Simulation summary

With an optimally tuned hybrid (PBE-based, with a spin-orbit correction), we obtain for wolframite-type scandium orthoniobate [P2/c] a calculated excess of the least direct gap over the band gap, by the optimally tuned hybrid of 0.02 eV.
With r2SCAN+rVV10, we obtain for β-hafnium nitride iodide a volume of 21 Å³/atom.
Calculations on a (001)-oriented Zn2GeS4 surface [I-4] with RPBE yield an adsorption energy of H by RPBE of 0.53 eV.
Calculations on Co2TaB4 [Immm] with r2SCAN meta-GGA yield a density of 9.72 g/cm³, an energy above competing phases of 13 meV/atom, a cohesive energy of 6.47 eV/atom and a states at Fermi level of 0.24 per eV per atom.
Calculations on YMo2Fe5Co5 [P-1] with r2SCAN meta-GGA yield an energy of formation of 0.0 eV/atom.
With HSE06 hybrid DFT, we obtain for MoBi6O12 [R-3] a calculated least direct gap of 2.98 eV.
Calculations on TaTi4C4 [C2/m] with r2SCAN meta-GGA yield a mean surface energy of the equilibrium shape of 2.09 J/m², a share of the equilibrium shape on its main form of face of 64 %, a flatness of the equilibrium shape of 1.06, an elongation of the equilibrium shape of 1.05, a sphericity of the equilibrium shape of 0.83 and a formation energy of a 5 nm particle of -0.732 eV per atom.
With r2SCAN meta-GGA, we obtain for LiV40C16 [P1] (no spin) an energy of formation of -0.4 eV/atom.